AgZnPS4 (I-4, #82); GGA-PBEsol; formation energy: -0.39 eV per atom